First-principles data

1. GaCoRhNb in I-4m2: HISS elastic constant C33 383.0 GPa, elastic constant C44 119.1 GPa, Poisson's ratio (Hill average) 0.300
2. BiSnTi4N2 in P-6m2: GGA-PBEsol elastic constant C33 233.8 GPa, elastic constant C44 75.34 GPa, Poisson's ratio (Hill average) 0.286, longitudinal speed of sound in a polycrystal 5.573 km/s, transverse speed of sound in a polycrystal 3.048 km/s, elastic Debye temperature 413.8 K
3. LaYSbBi in R3m: HSE elastic constant C33 86.88 GPa, elastic constant C44 46.91 GPa, Poisson's ratio (Hill average) 0.253
4. InB2P2As in P3m1: GGA-PBEsol elastic constant C33 241.5 GPa, elastic constant C44 28.34 GPa, Poisson's ratio (Hill average) 0.305, Vickers hardness (empirical estimate) 6.360 GPa, longitudinal speed of sound in a polycrystal 5.650 km/s, transverse speed of sound in a polycrystal 2.992 km/s
5. ZnMgSi2P4 in I-4: GGA-PBEsol elastic constant C33 113.4 GPa, elastic constant C44 56.36 GPa, Poisson's ratio (Hill average) 0.287, longitudinal speed of sound in a polycrystal 7.019 km/s, transverse speed of sound in a polycrystal 3.837 km/s, elastic Debye temperature 471.3 K
6. WSi4C5 in R3m: GFN1-xTB (tight binding) elastic constant C33 411.9 GPa, elastic constant C44 90.37 GPa, Poisson's ratio (Hill average) 0.267
7. Ti2PtSi2 in P4/mbm: GGA-PBEsol elastic constant C33 226.4 GPa, elastic constant C44 125.0 GPa, Poisson's ratio (Hill average) 0.258, longitudinal speed of sound in a polycrystal 6.372 km/s, transverse speed of sound in a polycrystal 3.639 km/s, elastic Debye temperature 493.9 K
8. GaAuCr4C2 in P-6m2: GGA-PBEsol elastic constant C33 351.0 GPa, elastic constant C44 78.76 GPa, Poisson's ratio (Hill average) 0.305, longitudinal speed of sound in a polycrystal 6.032 km/s, transverse speed of sound in a polycrystal 3.194 km/s, elastic Debye temperature 475.9 K
9. NiCs2Cl5 in I4mm: GGA-PBEsol elastic constant C33 18.82 GPa, elastic constant C44 7.49 GPa, highest zone-centre vibration of the computed cell 358.2 cm⁻¹, largest spin moment on one atom 0.646 μB, Poisson's ratio (Hill average) 0.281, longitudinal speed of sound in a polycrystal 2.429 km/s
10. CaRhSi in P4/nmm: GGA-PBEsol elastic constant C33 78.87 GPa, elastic constant C44 45.69 GPa, Poisson's ratio (Hill average) 0.225, longitudinal speed of sound in a polycrystal 5.436 km/s, transverse speed of sound in a polycrystal 3.237 km/s, elastic Debye temperature 398.9 K
11. NiNbSi in P4/nmm: GGA-PBEsol elastic constant C33 377.2 GPa, elastic constant C44 116.8 GPa, Poisson's ratio (Hill average) 0.281, longitudinal speed of sound in a polycrystal 7.020 km/s, transverse speed of sound in a polycrystal 3.873 km/s, elastic Debye temperature 542.1 K
12. Sb4TeSe3Br4 in P3m1: DFT-LDA elastic constant C33 34.89 GPa, elastic constant C44 14.80 GPa, highest zone-centre vibration of the computed cell 212.5 cm⁻¹, energy of mixing from SbTeBr and SbSeBr in the P3m1 structure 3.422 meV/atom, Poisson's ratio (Hill average) 0.269
13. CuCo2Nb2 in P4/mbm: GGA-PBEsol elastic constant C33 273.4 GPa, elastic constant C44 88.45 GPa, highest zone-centre vibration of the computed cell 318.6 cm⁻¹, Poisson's ratio (Hill average) 0.355, longitudinal speed of sound in a polycrystal 5.778 km/s, transverse speed of sound in a polycrystal 2.737 km/s
14. AuRhSr2N in P4/mmm: HSE elastic constant C33 300.9 GPa, elastic constant C44 24.72 GPa, Poisson's ratio (Hill average) 0.278, longitudinal speed of sound in a polycrystal 4.063 km/s, transverse speed of sound in a polycrystal 2.254 km/s, elastic Debye temperature 266.7 K
15. MgLaRhGe2 in I-4m2: GGA-PBEsol elastic constant C33 177.4 GPa, elastic constant C44 68.54 GPa, Poisson's ratio (Hill average) 0.269, longitudinal speed of sound in a polycrystal 5.002 km/s, transverse speed of sound in a polycrystal 2.812 km/s, elastic Debye temperature 347.3 K
16. CaAuBi2 in I4/mmm: r²SCAN elastic constant C33 57.80 GPa, elastic constant C44 7.05 GPa, Poisson's ratio (Hill average) 0.389, longitudinal speed of sound in a polycrystal 2.542 km/s, transverse speed of sound in a polycrystal 1.082 km/s, elastic Debye temperature 121.5 K